* Ni2F7 in I4/mmm, No. 139: r2SCAN meta-GGA volume 11.9 Å³ per atom
* Fe3CrO6 in R32, transition: Néel: r²SCAN+U fit to orders, Monte Carlo Néel temperature by the fit to orders 594 K
* CsAlGeSe4 in I222, No. 23: DFT (PBE) computed band gap 2.07 eV
* MgCd3Te4 in R3m, No. 160: r²SCAN+D3 volume 34.3 Å³ per atom
* MnFeF4 in I4_1md, No. 109: HSE06 hybrid DFT computed band gap 3.67 eV
* Li4TiTcO6 in C2, No. 5: r2SCAN meta-GGA net magnetic moment 0.00 μB per atom
* Bi2Ge5S8 in Cm, No. 8: r²SCAN+rVV10 formation energy -0.27 eV per atom
* TlAuTe in Cmcm: r²SCAN+rVV10 density 9.04 g/cm³, cohesive energy 3.05 eV/atom
* Ni8Zn in I4/mmm, No. 139: r2SCAN meta-GGA formation energy -0.04 eV per atom
* Al4AsP3 in P-43m, No. 215: HSEsol computed least direct gap 1.85 eV, density 2.75 g/cm³, energy above competing phases 5 meV/atom
* CrH(NH2)2 in C2/c, No. 15, transition: Néel: r²SCAN+rVV10 fit to orders Curie-Weiss temperature by the fit to orders -650 K, magnon bandwidth by the fit to orders 113 meV, magnon speed by the fit to orders 43.6 km/s
* Mg2SiS4 in I-4, No. 82: DFT (PBE) volume 22.8 Å³ per atom